Simulation summary

An O atom (neighbours Zn at 1.95 Å (which has 3 O), Zn at 1.97 Å (4 O), Zn at 2.02 Å (4 O), Zn at 2.02 Å (4 O); 2.99 Å from the defect) at an O vacancy (charge 0; the missing O was bonded to 2 Ga and 1 Zn; nearest metals Ga at 1.5 Å, Ga at 1.5 Å, Zn at 2.1 Å, Zn at 3.0 Å and Zn at 3.4 Å) in amorphous ternary oxide containing gallium and zinc in a mole ratio of 1 to 5 (smeared by 1 eV, energy axis anchored to the peak position measured for ZnO) was studied in LAK with a full core hole on r2SCAN geometries (remark: not checked against measurements; a learned potential made the glass), where its peak cross-section of the O K-edge absorption (1st of 3 peaks) equals 0.92 Mb, its peak cross-section of the O K-edge absorption (2nd of 3 peaks) equals 0.83 Mb and its peak cross-section of the O K-edge absorption (3rd of 3 peaks) equals 0.48 Mb. Within r2SCAN meta-GGA, an O vacancy with added 2 H near the interface of amorphous HfO2 on amorphous SiO2 (1.2 Å into the amorphous HfO2 from interface 1) (remark: one site in one model; a metastable level in HSE06; a nearby site is lower; a lower state of another sort isn't counted; the same calculation in HSE06 missed its lab check) is found to have a transition level above valence band of amorphous HfO2 (+2/+1) of 3.70 eV and a transition level above valence band of amorphous HfO2 (+1/0) of 1.47 eV. An Al atom (in C2H6Al; bonded to 2 C, and to 2 O of the surface) of the adsorbed product of the step O-H* + AlMe3 → O-AlMe2* + CH4 on hydroxyl-covered hexagonal La2O3(0001) bearing 10.0 OH groups per square nanometer (at a coverage of 0.83/nm²) was studied in PBEsol ΔSCF on r2SCAN+rVV10 geometries (remark: not checked against measurements; one of several forms of this termination; the surface is metastable, as it has a lower form; the product may have lower forms; a little less sure, as it converged slowly), where its core-level Al 2p3/2 binding-energy shift (relative to Al bonded to 3 C in gaseous AlMe3) equals -3.18 eV. the dissociation of adsorbed CH3CH(CH3)NCHCH3 into adsorbed CH3CH(CH3)NCCH3 and H on the Co/Si-terminated CoSi2(110) surface was studied in RPBE//rev-vdW-DF2 (remark: not checked against measurements), where its reaction energy (each species adsorbed separately) equals 0.04 eV. Within r2SCAN+rVV10, the ligand transfer F* + In(CH3)3 → CH3* + InF(CH3)2, which hands CH3 to a top Al atom (originally bonded to 3 O and 3 F) on fluorinated α-phase Al2O3(0001) with 15.3 F per square nanometre (1.37 nm² supercell) is found to have a zero-point correction to the activation barrier (from the adsorbed state) of -0.01 eV, a zero-point correction to the transition-state energy (relative to the separated reactants) of 0.00 eV, a zero-point correction to the adsorption energy before reaction of 0.01 eV and a zero-point correction to the reaction energy (from the separated reactants to the separated products) of 0.03 eV. Within RPBE, the isolated Cr adatom on Ir(111) at an A step (square microfacet) (remark: the same calculation in r2SCAN+rVV10 missed its lab check on metal adatoms) is found to have an adsorption energy at the step's foot, from the free atom (negative if bound) of -4.102 eV. diffusion of the pair of substitutional Cu and a vacancy on Ti sites along the Σ17 (410)[001] symmetric tilt grain boundary in rock-salt TiN was studied in DFT (PBEsol) (remark: not checked against measurements), where its migration barrier (along [001]) equals 3.06 eV, its migration barrier (along [1-40]) equals 3.66 eV, its migration barrier in the easiest direction minus the bulk's equals 0.07 eV and its migration barrier in the easiest direction minus the bulk's, plus the segregation energy equals -1.35 eV. Interstitial N next to a vacancy of Al in AuAl (space group P21/m) (vacancy on the 2e Al site whose nearest neighbor is Au at 2.59 Å, in a hole beside the vacant site, cell with β = 92°) was studied in RPBE (remark: not checked against measurements; a lower pair with a displaced host atom isn't counted; only metastable, as the same atoms are lower as a pair), where its formation energy relative to that of N's most stable site (extreme Au-rich limit, where a native defect costs no energy) equals 0.90 eV, its formation energy relative to that of N's most stable site (extreme Al-rich limit, where a native defect costs no energy) equals 2.62 eV and its formation energy relative to that of N's most stable site (chemical potentials midway between their two extremes) equals 1.76 eV. Within r2SCAN+rVV10, vacancy-compensated Sc-doped HfO2 (monoclinic, P21/c) with 12.5% Sc on cation sites and 3.12% vacancies on O sites (lattice-matched to the polar phase's (001) plane under +2% biaxial strain, own minimum-energy orientation, cation disorder from a single Hf28Sc4O62 SQS) is found to have a mean bond length of Hf of 2.118 Å. Within PBEsol ΔSCF on r2SCAN+rVV10 geometries, an F atom (in F3S, which has no bond to the surface; bonded to S; F-S 1.58 Å; one of 2 alike) of reacted SF6 (split into F3S (with no bond to the surface), 2 × F (on In) and F (on P)) on bare InP(110) (coverage 0.68 per nm²) (remark: not checked against measurements; other products may be lower; less sure, as electrons probably drifted into a level that the hole pulls down) is found to have a core-level F 1s binding-energy shift (relative to F bonded to S in gaseous SF6) of -2.08 eV. Within HSE06 hybrid DFT, interstitial H in amorphous In-Si oxide (In:Si = 5:1) (155-atom sample no. 6) (remark: a learned potential made the glass; not checked against measurements; the RPA puts such levels lower in energy) is found to have a transition level below conduction band (+1/-1, between each charge's most stable site, counting only the hydride at -1) of -1.12 eV and a transition level below conduction band (+1/-1, between each charge's most stable site) of -0.55 eV. Within RPBE//rev-vdW-DF2, the SiH3SiH–NiSi(010) adsorption system (nickel/silicon surface termination, Miller indices in the b < a < c setting) (remark: the same calculation in rev-vdW-DF2 missed its lab check) is found to have a formation energy (against SiH4(g) and H2(g)) of -0.88 eV. An O atom (bonded to 3 Ga; to 2 Ga and 1 Zn without the defect; 2.40 Å from the defect) at an O vacancy (charge +2; the missing O was bonded to 2 Ga and 1 Zn; nearest metals Ga at 1.9 Å, Ga at 2.0 Å, Zn at 2.0 Å, Zn at 3.2 Å and Ga at 3.3 Å) in amorphous ternary oxide containing gallium and zinc in a mole ratio of 2 to 1 was studied in r2SCAN meta-GGA (remark: not checked against measurements; a learned potential made the glass; includes a lasting rearrangement of the glass; without the cell's charged background, about 0.2 eV higher per unit of positive charge; with the core hole its sign may differ), where its initial-state O 1s binding-energy shift (relative to its element's mean in the defect-free film) equals 0.46 eV and its initial-state O 1s binding-energy shift (relative to the same atom without the defect) equals 0.35 eV. Within rev-vdW-DF2, the band of the symmetric Mo-O stretch of O bonded to Mo and Y (one mode per cell) at the reacting site after the step O-H* + MoO2Cl2 → O-MoO2Cl* + HCl on hydroxylated bixbyite-type Y2O3(111) (3.1 bridging OH nm⁻²) (1.9 nm² surface cell) (remark: not checked against measurements; the product may have lower forms) is found to have an infrared intensity (per cell, field normal to the surface) of 74 km/mol. Within TASK, a Si vacancy near the Ge/Si(001) interface with the Ge pseudomorphic (depth 7.5 Å in Si (interface 1), site coordinated by 4 Si) (remark: one site in one model; shallow levels aren't counted) is found to have a stable charge across the gap of Ge of -2 e. wurtzite ZnS doped with 25% Mg on the cation sites (zero pressure, single Zn36Mg12S48 SQS realization, uniform (no nucleation or domain walls) switching through the layered hexagonal structure) was studied in DFT (PBEsol) (remark: not checked against measurements), where its switching barrier equals 261.5 meV per formula unit and its energy of the reversed state relative to the start, with the dopants left in place equals 0.2 meV per formula unit. gaseous SnCl2(PMe3) (name: dichloro(trimethylphosphine)tin) was studied in G0W0@ωB97X-D3(BJ)//ωB97X-D3(BJ) (remark: not checked against measurements), where its binding energy of occupied level 8 (counted from the highest, with levels of like energy grouped) equals 12.9 eV, its binding energy of occupied level 9 (counted from the highest, with levels of like energy grouped) equals 14.5 eV, its binding energy of occupied level 10 (counted from the highest, with levels of like energy grouped) equals 14.9 eV, its binding energy of occupied level 11 (counted from the highest, with levels of like energy grouped) equals 15.1 eV, its binding energy of occupied level 12 (counted from the highest, with levels of like energy grouped) equals 15.8 eV and its binding energy of occupied level 13 (counted from the highest, with levels of like energy grouped) equals 16.2 eV. Within PW6B95-D3(BJ)//ωB97X-D3(BJ), the exchange reaction RuH2Cl2(g) + SiH4(g) → RuH3Cl(g) + SiH3Cl(g) (remark: not checked against measurements; a species has a lower, rearranged form; a species is a high-lying singlet, not what would really form) is found to have a reaction enthalpy at 298 K of 35.1 kJ/mol. Within PBEsol ΔSCF on r2SCAN+rVV10 geometries, a Cl atom (bonded to 3 Pt of the surface) of adsorbed atomic Cl on pristine platinum (111) substrate (at a coverage of 0.94/nm²) is found to have a core-level Cl 2p3/2 binding energy (from the Fermi level, calibrated to one measured line) of 198.63 eV. Within r2SCAN-D4/SMD//B3LYP-D4, HF-promoted aqueous Si–Br hydrolysis in SiH2(SiH3)–Br (a model cluster for Si after halogen etching) (3 additional explicit H₂O, etchant at 1 mol L⁻¹, associative reaction path) (remark: this method missed its lab check; another of the molecules may react from a side branch more easily; rough, as its top isn't a saddle) is found to have a Gibbs energy barrier at 25 °C (largest rise from the reactants or any minimum reached first) of 31.7 kJ/mol and a log10 of the Eyring rate per bond in s⁻¹ (25 °C, 1 mol/L of etchant) of 7.2. A substitutional cadmium impurity at the silicon site in low quartz (SiO2) (charge -1, spin 1/2, about C1 symmetry, nucleus: Cd with 4 O at 2.03 to 2.40 Å, part of the defect, 2.4 Å from the atom with the most spin) was studied in r2SCAN on HSE06 geometries, where its net spin on the atom (in its Voronoi cell) equals 0.000 electrons. An ordered monolayer of the phosphonic acid C12H27O3P (R-PO(OH)2 → RPO3H* + ½ H2, R = dodecyl) on bare RuAl(110) (3.99 molecules per nm², 1 per cell) was studied in BEEF-vdW on rev-vdW-DF2 geometries (remark: not checked against measurements; r2SCAN+rVV10's magnetism here may be an artefact), where its reaction energy per molecule (from the uncoated surface and the gas, negative if favourable) equals -2.37 eV and its work function of the uncoated surface equals 4.91 eV. the reaction HfCpCl3(g) + SiH3CH3(g) → HfSi(s) + 8/7 CpH(g) + 2/7 CH4(g) + 3 HCl(g) was studied in optB88-vdW//rev-vdW-DF2 (remark: this method missed its lab check, putting depositions too far uphill), where its electronic reaction energy equals 4.76 eV, its reaction free energy with each gas at 1 bar (200 °C) equals 3.28 eV, its reaction free energy with each gas at 1 bar (300 °C) equals 3.00 eV and its reaction free energy with each gas at 1 bar (400 °C) equals 2.71 eV. interstitial H in amorphous In-Al oxide (In:Al = 2:1) was studied in DD-PBE0 (remark: a learned potential made the glass; not checked against measurements; some of its traps are shallow in r2SCAN, and may ionise in a larger cell), where its standard deviation over sites of the energy as a hydroxyl beside two trapped electrons less that as a hydride (charge -1) equals 0.48 eV. Within r2SCAN meta-GGA, interphase-boundary diffusion of N along coincidence-matched Mo(110)/Ta-terminated WC-prototype TaN(0001) (commensurate 15:14 interface supercell, rotated 0.4°, TaN strained 1.4%/-0.7%) (remark: this method missed its lab check; an idealized interface) is found to have an activation energy including any defect formation (along [-111]) of 2.52 eV, an activation energy including any defect formation (along [1-12]) of 2.52 eV, an activation energy in the easiest direction minus the bulk's of 1.73 eV and an activation energy in the easiest direction minus the bulk's, plus the segregation energy of -0.65 eV. An In atom (with a share of the trapped electrons; neighbours O at 2.11, 2.18, 2.21 and 2.37 Å; nearest metal In at 2.88 Å; 5.15 Å from the defect) at interstitial H (charge -1; as a hydroxyl; nearest metals Zn at 2.4 Å, Zn at 2.6 Å, Ga at 2.7 Å, In at 2.7 Å and In at 3.0 Å) in amorphous In-Ga-Zn oxide (In:Ga:Zn = 3:2:1) was studied in LAK ΔSCF on r2SCAN geometries (remark: not checked against measurements; a learned potential made the glass; metals trap two of the electrons, and in HSE06 such forms are almost never as stable as charge +1; includes a lasting rearrangement of the glass; without the cell's charged background, about 0.2 eV higher per unit of positive charge), where its core-level In 3d binding-energy shift (relative to its element's mean in the defect-free film) equals -0.13 eV. a single Cr adatom on clean Si(100)-p(2×2) with buckled dimers was studied in r2SCAN+rVV10 (remark: probably depends on the cell's size), where its distance to the nearest Si atom (at the easiest hop's saddle) equals 2.54 Å, its height above the clean surface's outermost atom (at the easiest hop's saddle) equals 0.54 Å, its Bader charge (at the easiest hop's saddle) equals 0.71 e and its magnitude of its Hirshfeld spin moment (at the easiest hop's saddle) equals 4.35 μB. Within HISS, V_O near the a-HfO2/a-In2O3 interface (a-HfO2 side, 4.1 Å from interface 1, site with 4 Hf nearest neighbors) (remark: one site in one model; one charge is only metastable; the defect moves or rebonds away from this site; a lower structure may be missing; the same calculation in HSE06 missed its lab check) is found to have a transition level above valence band of amorphous In2O3 (+2/0) of 4.90 eV. Within binary-encounter-Bethe (BEB) theory on G0W0 levels//ωB97X-D3(BJ), gaseous MoO2I2 (name: diiododioxomolybdenum) (remark: not checked against measurements) is found to have a total electron-impact ionization cross section at 12 eV of 0.972 Å², a total electron-impact ionization cross section at 15 eV of 3.65 Å², a total electron-impact ionization cross section at 20 eV of 7.90 Å², a total electron-impact ionization cross section at 30 eV of 13.2 Å², a total electron-impact ionization cross section at 50 eV of 16.8 Å² and a total electron-impact ionization cross section at 70 eV of 17.3 Å². Within r2SCAN ΔSCF on r2SCAN+rVV10 geometries, an O atom (bonded to H and O) of intact adsorbed H2O2 on pristine GaAs (110) facet (at a coverage of 0.74/nm²) (remark: not checked against measurements; at best metastable, as a reacted form is lower) is found to have an initial-state part of the O 1s shift (relative to O bonded to H and O in gaseous H2O2) of 0.75 eV. Within ωB97M-V//r2SCAN+rVV10, SiH2(NEt2)2 adsorbed on a free monolayer of h-BN (coverage 0.74 per nm², intact) (remark: not checked against measurements) is found to have an adsorption energy (negative if bound) of -0.75 eV. Within HSE06 hybrid DFT, a substitutional antimony impurity at the silicon site in sinoite (Si2N2O) (net magnetization 0 μB (q = -1), 1 μB (q = -2)) (remark: one charge is never the lowest (negative U); the same atoms are lower as another defect) is found to have a transition level above valence band (-1/-2) of 5.81 eV and a transition level below conduction band (-1/-2) of 0.78 eV.